DFT results

ωB97M-V//ωB97X-D3(BJ) predicts that the gas-phase dissociation Ta(tBu)F4⁺ → Ta(tBu)F3 + F⁺ (remark: not checked against measurements) has a ΔE of dissociation at 0 K of 14.77 eV.

r2SCAN+rVV10 predicts that the band of the O-H stretch of weakly hydrogen-bonded OH bonded to Si (one mode per cell) at the reacting site before the step O-H* + Si(nPr)Cl3 → O-SiCl3* + C3H8 on alpha-cristobalite SiO2 (101) surface carrying 4.9 × 10¹⁴ single silanols/cm² (1.6 nm² cell) has an average bond length for the stretching mode of 0.968 angstrom, a longitudinal Cartesian force constant between the bonded atoms of 47.1 eV/Å² and a HB length (H...O) of 2.30 angstrom.

HSE06 ΔSCF predicts that the mean line of the regular Si atoms inside the Si in a stack of Al2O3/SiO2 bilayer on (001) silicon (remark: one small model of the interface) has a Si 2p XPS peak position in binding energy (Si VBM at zero, calibrated to one measured peak) of 99.16 eV.

optB88-vdW//r2SCAN+rVV10 predicts that the reaction N-H* + AlHMe2 → N-AlHMe* + CH4 (AlHMe2 = hydridodimethylaluminium) on amorphous Si3N4 with 4.3 NH2 and 4.3 NH per nm² (1.16 nm² cell) (remark: not checked against measurements; its edge-sharing tetrahedra may be unusually reactive; one patch of a glass that a learned potential made; the slab has a lower form) has a reaction energy before product desorption, relative to the separated reactants of -2.15 eV, an energy of the separated products relative to the separated reactants of -1.92 eV and an energy required to desorb the gaseous product of 0.23 eV.

ωB97M-V//ωB97X-D3(BJ) gives the unimolecular decomposition GeH(OH)3⁻ → H⁻ + Ge(OH)3 in vacuum (remark: not checked against measurements; the ion is at best metastable) a ΔE of dissociation at 0 K of 2.43 eV.

LAK on r2SCAN geometries gives an O atom (bonded to 4 In; 3.49 Å from the defect) at an O vacancy (charge 0; the missing O was bonded to 3 In and 1 Ga; nearest metals Ga at 1.6 Å, In at 1.9 Å, In at 2.4 Å, In at 2.5 Å and In at 3.7 Å) in amorphous indium-gallium oxide (3:1 In:Ga) (remark: such values missed their lab check; a learned potential made the glass) a C_Q(¹⁷O) of 1.66 MHz.

PW6B95-D3(BJ)//ωB97X-D3(BJ) predicts that the reaction of Al(CH3)3 with HCOOH to form Al(HCOO)(CH3)2 and CH4 in the gas phase has a molar reaction enthalpy ΔrH at T = 298 K of -217.3 kJ/mol.

HSE gives (In, Nb)-codoped t-ZrO2 (P42/nmc) with dopants on 12.5% and 12.5% of cation sites, respectively (stress-free, one quasi-random Zr24In4Nb4O64 cell) (remark: not checked against measurements; the tetragonal cell is distorted, and is tetragonal only on average) a theoretical band gap (counting any defect levels) of 5.08 eV.

HSE gives P on O's site in α-Al2O3 [R-3c] (net spin 1 μB at charge +2 and 0 μB at charge +1, in a metastable form at charge +1) (remark: one charge is never the lowest (negative U)) a configuration coordinate displacement ΔQ for the +2/+1 transition of 2.30 amu^½ Å and a max. atomic displacement, +2/+1 of 0.24 angstrom.

PBE0-D3(BJ)/SMD//B3LYP-D4 predicts that the aqueous-phase reaction with reactants HF + Si(OSiH3)3(OP(O)(OH)2) and products SiF(OSiH3)2(OP(O)(OH)2) + SiH3(OH) (undissociated molecules at 1 mol/L in pure water, no explicit solvent) (remark: checked against only a few measurements; the continuum hydrates HF too weakly) has a free-energy change ΔG from reactants to products at 25 °C of -21.7 kJ/mol.

scalar-relativistic r2SCAN gives a free pair of neutral selenium and palladium atoms (lowest electronic state found, spin-unrestricted) a net unpaired electron count at an internuclear distance of 1.5 Å of 2, a net unpaired electron count at an internuclear distance of 1.6 Å of 2, a net unpaired electron count at an internuclear distance of 1.8 Å of 2 and a net unpaired electron count at an internuclear distance of 2 Å of 2.

rev-vdW-DF2 gives the reaction W((CH3)3CN)(N(CH3)2)2* → W((CH3)3CN)(N(CH3)2)* + N(CH3)2* on Si-terminated tetragonal WSi2(112) (remark: the barrier may be too low, as DFT didn't follow the whole path) a breaking W-N bond distance at the TS of 2.93 angstrom, a transition-state imaginary-mode wavenumber with immobile slab atoms, sign dropped of 24 cm^-1, a net adsorbate charge at the transition state from Bader analysis of -0.88 e and a ZPE correction to Ea,fwd of -0.04 eV.

r2SCAN-D4//ωB97X-D3(BJ) gives the reaction CHFClBr(g) + e⁻ → CFClBr⁻(g) + H(g) (remark: not checked against measurements) a minimum energy thermochemically required for the reaction at 0 K of 1.74 eV.

r2SCAN on r2SCAN+rVV10 geometries gives a slab model of the monoclinic Hf0.5Zr0.5O2 (010) surface (P21/c, free-standing, 6 cation layers) (Hf and Zr in alternate planes, with 2 × (O replaced by 2 F) on each face per 27 Å² cell) (remark: not checked against measurements) a specific surface energy (mean of both faces, relative to the crystal and free HF and H2O at 0 K) of -1.21 J/m², a relative energy ΔE with the bulk m-phase (P21/c) and isolated HF and H2O at 0 K as reference states of -333.8 meV per cation, an E(products) − E(reactants) per O replaced by 2 F when the clean slab reacts with HF and liberates H2O of -2.216 eV and an unsigned vacuum potential jump ΔV_vac between opposite faces of 0.01 eV.

r2SCAN+rVV10 predicts that a (001)-oriented polar orthorhombic Hf0.5Zr0.5O2 film (space group Pca2_1) between two short-circuited IrAl(110) electrodes (8 cation planes thick, ordered alloy, CsCl-type IrAl strained to fit the film, abrupt single-domain model, polarization counted from cubic fluorite, planes counted from the interface that the polarization points away from) (remark: not checked against measurements) has a layer-projected DOS at the Fermi energy, cation layer 1 of 0.050 per eV per cation, a layer-projected DOS at the Fermi energy, cation layer 2 of 0.0018 per eV per cation, a layer-projected DOS at the Fermi energy, cation layer 3 of 0.00015 per eV per cation, a layer-projected DOS at the Fermi energy, cation layer 4 of 8.9e-06 per eV per cation, a layer-projected DOS at the Fermi energy, cation layer 5 of 2.1e-05 per eV per cation and a layer-projected DOS at the Fermi energy, cation layer 6 of 0.00027 per eV per cation.

r²SCAN gives a single extra Na atom in B- and P-containing silicate glass (BPSG) with 3 B and 2 P per 14 Si (charge +1, mean over cells' lowest sites) (remark: the glass is a bond-switching model) an electrons lost by Na according to Bader charge analysis of 0.92 e and a total magnetic moment of 0 μB.

GGA-PBEsol gives one adsorbed Cu atom at a step along the close-packed direction of Cu(100) with an alternating Cu–Bi edge (remark: the adatom is metastable, as it's lower once it enters or rearranges the surface; the added element's arrangement is assumed) a step-foot site energy referenced to the terrace of -0.367 eV.

HSE predicts that nitrogen incorporated in place of oxygen in an amorphous In-Ga-O network (In-to-Ga ratio of 2 to 1) (at an O site originally bonded to Ga at 1.85 Å, In at 2.07 Å, In at 2.11 Å) (remark: a learned potential made the glass; not checked against measurements, and a related check on crystals missed; a single hole may be bound too weakly; one site in one model; may include the glass's own relaxation) has a correlation energy U including structural relaxation of 0.65 eV.

rev-vdW-DF2 predicts that single Nb atom on freestanding monolayer 1H-TaS2 with a V_Ta defect (where it lands, in a periodic sheet of 47 atoms) has a Φ (atom side) of 6.12 eV.

ωB97M-V without VV10//ωB97X-D3(BJ) predicts that gaseous W(CO)3(N2) (name: tricarbonyl(dinitrogen)tungsten) has a dipole moment of 5.73 D.

r2SCAN+rVV10 predicts that a (110) superlattice of perovskite SrTiO3 and BaZrO3 (1 and 1 cation planes in turn, stress-free, space group Fmm2, pseudocubic axes a ≤ b) (remark: not checked against measurements; the cell is polar, so this may be a frozen ferroelectric's response; omits the quantum motion that keeps real SrTiO3 non-polar) has a formal-charge ionic polarization of 20.6 μC cm⁻².

HSE predicts that a substitutional gold impurity at the silicon site (Au(Si)) in 4H-carborundum (on the hexagonal site of Si, net spin 3 μB at charge 0 and 2 μB at charge -1) has a (0/-1) acceptor level above the valence band of 1.54 eV and a (0/-1) acceptor level below the conduction band of 1.60 eV.

r2SCAN ΔSCF on r2SCAN+rVV10 geometries gives a C atom (bonded to H, 2 C and Mg; one of 5 alike) of intact adsorbed MgCp2 on Ru(0001)-(2×2) with 0.25 ML of O in hcp sites (coverage 0.99 per nm²) (remark: not checked against measurements; partly dissociated, with a bond stretched by over 18%) a core-level C 1s binding-energy shift (relative to C bonded to H, 2 C and Mg in gaseous MgCp2, after adding the adsorbate-free surface's work function) of -0.60 eV, an initial-state part of the C 1s shift (relative to C bonded to H, 2 C and Mg in gaseous MgCp2, after adding the adsorbate-free surface's work function) of 1.29 eV and a final-state (screening) part of the C 1s shift (relative to C bonded to H, 2 C and Mg in gaseous MgCp2, after adding the adsorbate-free surface's work function) of -1.89 eV.

ωB97M-V//ωB97X-D3(BJ) gives cleavage of the SiF2Cl–Cl bond in gas-phase SiF2Cl2 (remark: not checked against measurements) a dissociation energy at 0 K of 4.99 eV.

PBEsol ΔSCF on HSE06 geometries predicts that an O atom (bonded to 3 Hf at 2.09 to 2.16 Å; 5.3 Å into the amorphous HfO2 from the SiO2/HfO2 interface nearest the channel's lower face) in a stack of La-incorporated HfO2/SiO2 on Si(001) (remark: atoms' shifts narrowly missed their lab check; one small model of the interface; includes this model's interface dipole) has a ΔEB(O 1s) relative to the average inside the amorphous SiO2 on the upper channel face of -2.02 eV, an initial-state part of ΔEB(O 1s) w.r.t. the mean EB of interior sites in the amorphous SiO2 atop the channel of -0.65 eV and an O 1s BE shift due to final-state effects, relative to the average line inside the amorphous SiO2 layer on the upper side of the channel of -1.37 eV.

HSE06 + transition-state theory with a kT/h prefactor predicts that an O vacancy near the interface of amorphous SiO2 on amorphous InGaZnO4 (model 2) (1.3 Å into the amorphous InGaZnO4 from interface 2, total charge +1, reaction: H in the O vacancy → the vacancy + H on a nearby anion) (remark: one path at one site in one model; the products have a lower arrangement; not checked against measurements) has a log10 k_−1 (k_−1 in s⁻¹, reverse step, ZPE-corrected) at 125 °C of 7.0 and a log10 k_−1 (k_−1 in s⁻¹, reverse step, ZPE-corrected) at 400 °C of 9.6.

r2SCAN+rVV10//rev-vdW-DF2 gives solid C3H9Cl3N2Si (SMILES CN(C)N(C)[Si](Cl)(Cl)Cl) (molecular crystal, space group P21/c, 4 formula units per primitive cell) (remark: the same calculation in rev-vdW-DF2 missed its lab check on differences between like compounds) an electronic sublimation energy (no vibrational corrections) of 82.9 kJ/mol and an enthalpy change on sublimation at 298 K of 77.8 kJ/mol.

r²SCAN gives Hf3Cu4Si4 [Immm] (axes a < b < c) a unit-cell parameter a of 3.894 angstrom, a lattice constant b of 6.333 angstrom and a unit-cell parameter c of 12.938 angstrom.

ωB97M-V/SMD//B3LYP-D4 gives intermediate 2 of the aqueous Al(OH)2(H2O)-SbH2 + HF reaction (Al-Sb bond breaking, cluster model of AlSb) (3 further explicit waters, etchant at 1 mol/L, a path on which the metal first binds the new group; at this point: with the bond broken and a new group other than water on the metal) an Al-Sb WBO (bond to leaving group) of 0.04, a q_IAO(central Al) of 1.65 e, a net atomic charge of the leaving Sb from IAO population analysis of -0.48 e and a new-bond Al–F Wiberg index of 0.58.

ωB97M-V//ωB97X-D3(BJ) predicts that the loss of I⁻ from POI on gas-phase electron attachment to leave neutral PO (remark: not checked against measurements) has a minimum energy thermochemically required for the reaction at 0 K of -0.67 eV.

r²SCAN predicts that the Σ61 (954)[-111] symmetric tilt grain boundary in fcc Al (remark: this method missed its lab check) has a grain boundary energy of 0.625 J/m² and a V_exc per unit area of 0.41 angstrom.

B2GP-PLYP-D3(BJ)//ωB97X-D3(BJ) gives the gas-phase dissociative electron attachment e⁻ + W(CO)5(OH2) → W(CO)5⁻ + H2O (remark: not checked against measurements) a minimum energy thermochemically required for the reaction at 0 K of -1.19 eV.